Calculated properties

trimethyl(pyrrolidino)silane adsorbed on hydroxylated anatase TiO2(001), with 4.7 terminal OH per nm², adsorbed as the whole molecule, 0.78 per square nanometre / r²SCAN+rVV10 (remark: the real surface's reconstruction is left out; at best metastable, as a reacted form is lower in r2SCAN+rVV10) / deformation energy of the surface: 0.68 eV / deformation energy of the adsorbate: 0.31 eV / interaction energy of the deformed adsorbate and surface: -1.96 eV / nonlocal dispersion term of the adsorption energy: -0.69 eV
CH₃ on unpassivated, bare Mo(110), adsorbed as the whole molecule, 0.89 per square nanometre / r²SCAN+rVV10 / deformation energy of the surface: 0.07 eV / deformation energy of the adsorbate: 0.60 eV / interaction energy of the deformed adsorbate and surface: -3.32 eV / nonlocal dispersion term of the adsorption energy: -0.20 eV / zero-point energy change on adsorption: 0.10 eV / highest harmonic wavenumber of the adsorbate: 2892 cm-1